Computed values

At the HSE06 hybrid DFT level, the (10-10) surface of Ag2V3S6Se (space group P-62m) (4.7 Å film) (remark: doubtful) shows a work function of 5.4 eV.
According to r2SCAN+SOC, a neutral Au-on-Ti antisite (AuTi) in tetragonal TiNbAu (space group P4/nmm, tetragonal) (cell size N_atoms = 24) has a density of states within about 0.4 eV of the Fermi level of 0.835 states/eV per atom.